DFT results

revPBE gives a Ta-for-Os substitution in rutile osmium dioxide (1 in every 8 substituted) a density of states within about 0.4 eV of the Fermi energy of 0.532 states/eV per atom.

DFT (LDA) gives the cupric oxide (101) surface (P42/mmc, no. 131) (7.7 Å thin film) a vacuum work function of 5.9 eV. Measurements on CuO (tenorite, C2/c) find a work function of 5.3 eV.

DFT-PBE gives Mg4ZnO5 (Immm) a calculated bandgap of 3.1 eV.

DFT-PBE gives ordered Mg0.5Zn0.5F2 (Cmmm, no. 65) an electron effective mass of 0.51 mₑ.